Computed values

ScRuZn2 [I4/mmm], on the lattice of YRuZn2 | HSE06 | DOS within ~0.2 eV of EF: 0.344 states/eV per atom | avg. Fermi velocity vF: 6.919 10⁵ m/s
HfMoNiSi₂ [No. 119], constrained to the HfCoNiSi₂ lattice | vdW-DF-C09 | DOS within ~0.2 eV of EF: 0.677 states/eV per atom
Ba₂IrO₄ [No. 139], +0.5% biaxial strain parallel to (110) | PBEsol | DOS within ~0.2 eV of EF: 0.515 states/eV per atom | energy difference ΔE with respect to the unstrained lattice: 0.506 meV/atom | half-trace of the in-plane stress tensor (compression negative): 1.050 GPa
NbSc₂Zn [No. 123], constrained to the Sc₂ZrZn lattice | HSE06 | DOS within ~0.2 eV of EF: 0.639 states/eV per atom | avg. Fermi velocity vF: 3.864 10⁵ m/s
IrRh₃ [No. 221] | GAM | DOS within ~0.2 eV of EF: 1.476 states/eV per atom | avg. Fermi velocity vF: 4.428 10⁵ m/s
GaMg₇ [No. 187] | BEEF-vdW | DOS within ~0.2 eV of EF: 0.420 states/eV per atom
TiAl3-type Pd3In [I4/mmm], +2.25% uniaxial strain along [110], other dimensions held | MVS | DOS within ~0.2 eV of EF: 0.354 states/eV per atom | avg. Fermi velocity vF: 7.415 10⁵ m/s
Al₅Ba [No. 191], constrained to the BaGa₅ lattice | LDA | DOS within ~0.2 eV of EF: 0.444 states/eV per atom
La6MnZnN2 [I4/mmm], +2.4% biaxial strain in the (110) plane | PBEsol | DOS within ~0.2 eV of EF: 1.012 states/eV per atom | spin polarization P close to the Fermi level: -8.34 % | largest atomic spin magnetic moment: 3.891 Bohr magnetons | energy difference ΔE with respect to the unstrained lattice: 7.836 meV/atom | half-trace of the in-plane stress tensor (compression negative): 2.161 GPa
AuSnSb [P3m1], at 3 GPa | LDA | DOS within ~0.2 eV of EF: 0.409 states/eV per atom | avg. Fermi velocity vF: 11.76 10⁵ m/s
S₃SeTaW [No. 156] | rVV10 | DOS within ~0.2 eV of EF: 0.443 states/eV per atom
AuPtW [No. 107] | r2SCAN | DOS within ~0.2 eV of EF: 0.488 states/eV per atom | avg. Fermi velocity vF: 5.946 10⁵ m/s | unscreened plasma energy averaged over polarisation directions: 5.783 eV | in-plane Drude plasma frequency: 6.144 eV | orientation-averaged ρλ product: 10.15 10⁻¹⁶ Ω m² | product of resistivity and electron mean free path in the ab plane: 9.026 10⁻¹⁶ Ω m²